{"compound": "CoPtPdCu", "space_group": "F-43m", "method": "HSE06 hybrid DFT", "remark": "doubtful: it includes the strain energy of another functional's geometry", "formation energy from the elements [eV per atom]": -0.3}
{"compound": "PdTl6", "space_group": "P4/mmm", "method": "DFT-LDA", "DOS near EF (about ±0.2 eV) [states/eV per atom]": 0.542}
{"compound": "CoIrSi", "space_group": "P63/mmc", "method": "SevenNet-l3i5 (machine-learned potential)", "Voigt–Reuss–Hill shear modulus [GPa]": 70.20, "Hill-averaged Young's modulus [GPa]": 194.4, "C11 [GPa]": 349.0, "C12 [GPa]": 256.9, "C13 [GPa]": 214.6, "C33 [GPa]": 457.7}
{"compound": "KrF₃", "space_group": "P2₁/c", "method": "HSE06+D3(BJ)", "calculated minimum vertical band gap [eV]": 4.962}
{"compound": "LiNaBi₂Te₄", "space_group": "Imma", "system": "ordered, space group Imma, 62% unlike pairs", "method": "SevenNet-l3i5 (machine-learned potential)", "Voigt–Reuss–Hill shear modulus [GPa]": 14.30, "Hill-averaged Young's modulus [GPa]": 37.07, "maximum zone-centre vibrational frequency of the computational cell [cm^-1]": 160.4, "energy relative to the P2/m ordering [meV per atom]": 49.13, "VRH Poisson's ratio": 0.296, "aggregate compressional wave velocity VP [km s⁻¹]": 2.789}
{"compound": "Mg₄Sn₃S₇", "space_group": "Imm2", "system": "at p = 0.5 GPa", "method": "AM05", "calculated energy band gap [eV]": 0.3}
{"compound": "BaGeAs₂O₈", "space_group": "C2/m", "method": "r2SCAN meta-GGA", "calculated minimum vertical band gap [eV]": 3.796}
{"compound": "CoNiZnO₄", "space_group": "Imma", "system": "at p = 10 GPa", "method": "r2SCAN meta-GGA", "cell volume per atom [Å^3/atom]": 9}
{"compound": "Pt3Tl2SeS", "space_group": "R3m", "method": "MACE-MPA-0 (machine-learned potential)", "remark": "doubtful: it relaxed to a cell whose proportions differ from the given one's by over 8%", "C44 [GPa]": 9.34, "VRH Poisson's ratio": 0.403, "aggregate compressional wave velocity VP [km s⁻¹]": 1.481, "polycrystalline transverse sound velocity [km s⁻¹]": 0.598, "ΘD (elastic) [K]": 70.29}
{"compound": "AuMgBi", "space_group": "P3m1", "method": "HSE06 hybrid DFT", "remark": "doubtful: it includes the strain energy of another functional's geometry", "formation energy from the elements [eV per atom]": -0.2}
{"compound": "Hf₄ZrS₉Te", "space_group": "P3m1", "system": "-1% isotropic strain within the (0001) plane", "method": "r²SCAN+D3(BJ)", "strain perpendicular to the (0001) plane [%]": 0.481}
{"compound": "Gd3NbO7", "space_group": "C2221", "system": "at 10 GPa", "method": "GGA-PBEsol", "longest Gd bond length in the first coordination shell [Å]": 2.540, "volume change [%]": -6.269}
{"compound": "Ba2ScS4", "space_group": "I4/mmm", "method": "SevenNet-l3i5 (machine-learned potential)", "cell volume per atom [Å^3/atom]": 28}
{"compound": "BaCaMnO₄", "space_group": "I4mm", "method": "MS-PBEl", "net magnetization [μ_B/atom]": 0.0}
{"compound": "YSc₂InC", "space_group": "P4/mmm", "method": "GGA-PBEsol", "B0 [GPa]": 97}
{"compound": "SnBr₂", "space_group": "Pnma", "system": "uniaxial strain ε = +3% along [001]", "method": "rSCAN", "harmonic mean of the directional hole effective masses [m₀]": 1.585}